According to LDA, the (001) surface of fcc La in No. 225 (10.3 Å thick layer) (remark: doubtful: it includes the strain energy of another functional's geometry) has a surface energy γ of 0.88 J/m^2.
According to MACE-MPA-0+D3(BJ) (machine-learned potential), the (10-10) surface of Sc₂InGaO₆ (scandium indium gallium oxide) in No. 164 (8.7 Å thick layer) has a surface energy γ of 1.14 J/m^2.
At the r2SCAN level, the (0001) surface of alpha-Rh₂O₃ (9.3 Å thick layer) (remark: doubtful: it includes the strain energy of another functional's geometry) shows a surface energy γ of 1.57 J/m^2.
According to PBEsol, the (11-20) surface of Ga₃AsSb₂ in No. 156 (8.5 Å thick layer) has a surface energy γ of 0.54 J/m^2.
At the PBEsol level, the (10-10) surface of CoCu3Sn4 in P-3m1 (10.4 Å film) shows a surface energy γ of 1.13 J/m^2.
At the vdW-DF-C09 level, the (11-20) surface of InGaNSb in No. 156 (7.8 Å thick layer) (remark: doubtful: it includes the strain energy of another functional's geometry) shows a surface energy γ of 0.36 J/m^2.
At the PET-MAD-S 1.6 (machine-learned potential) level, the (11-20) surface of Pd-Ag compound PdAg₃ in No. 187 (7.1 Å thick layer) shows a surface energy γ of 1.24 J/m^2.
According to r2SCAN+SOC, the (10-10) surface of wurtzite InP in P63mc (10.8 Å film) (remark: doubtful: it includes the strain energy of another functional's geometry) has a surface energy γ of 0.63 J/m^2. In experiments on InP (F-43m), the surface energy is 0.86 J/m² ((110) face, fracture surface energy).
According to PBEsol, the (11-20) surface of LiNbS₃ (lithium niobium sulfide) in No. 148 (12.3 Å thick layer) has a surface energy γ of 0.37 J/m^2.
At the PET-OMat-S (machine-learned potential) level, the (110) surface of Co-Ag compound CoAg in No. 129 (3.9 Å thick layer) shows a surface energy γ of 1.35 J/m^2.
According to PBEsol, the (010) surface of InAl₂P₃ (indium aluminum phosphide) in No. 44 (5.9 Å thick layer) has a surface energy γ of 1.02 J/m^2.
At the PET-OMAD-S (machine-learned potential) level, the (010) surface of La-Au compound LaAu in No. 63 (17.0 Å thick layer) shows a surface energy γ of 0.61 J/m^2.
At the rev-vdW-DF2 level, the (001) surface of eta-AuSn₄ in No. 68 (10.0 Å thick layer) (remark: doubtful: it includes the strain energy of another functional's geometry) shows a surface energy γ of 0.56 J/m^2.
According to WC, the (001) surface of W2MoSi6 in C222 (19.9 Å film) (remark: doubtful: it includes the strain energy of another functional's geometry) has a surface energy γ of 2.17 J/m^2.
According to revTPSS, the (11-20) surface of PbSnSe2 in R-3m (4.3 Å film) (remark: doubtful: it includes the strain energy of another functional's geometry) has a surface energy γ of 0.20 J/m^2.
According to PBEsol, the (11-20) surface of Mg-Cu compound MgCu₃ in No. 166 (8.1 Å thick layer) has a surface energy γ of 1.06 J/m^2.
According to LDA, the (010) surface of Nb₂O₅ (niobium oxide) in No. 59 (19.3 Å thick layer) has a surface energy γ of 0.86 J/m^2.
According to rigid-ion Morse (force field), the (0001) surface of Li2MnO2 in P-3m1 (15.7 Å film) has a surface energy γ of 0.69 J/m^2.
At the LAK level, the (010) surface of ordered Sn₀.₅Ge₀.₅Te in No. 8 (4.3 Å thick layer) (remark: doubtful: it includes the strain energy of another functional's geometry) shows a surface energy γ of 0.06 J/m^2.
According to PBEsol+U, the (110) surface of half-Heusler ScNiSb in No. 216 (10.7 Å thick layer) (remark: doubtful: it includes the strain energy of another functional's geometry) has a surface energy γ of 1.56 J/m^2.
According to r2SCAN, the (100) surface of Y-Sc-Pb compound YScPb in No. 139 (6.7 Å thick layer) has a surface energy γ of 1.26 J/m^2.
At the PET-MAD-S 1.6 (machine-learned potential) level, the (110) surface of CuSe (copper selenide) in No. 216 (7.6 Å thick layer) shows a surface energy γ of 0.55 J/m^2.
According to PBE, the (010) surface of MoP2 in Cmc21 (5.6 Å film) has a surface energy γ of 1.27 J/m^2.
According to PET-OMat-S (machine-learned potential), the (100) surface of Mn-Fe-Co compound Mn₂Fe₂Co in No. 12 (5.7 Å thick layer) has a surface energy γ of 2.78 J/m^2.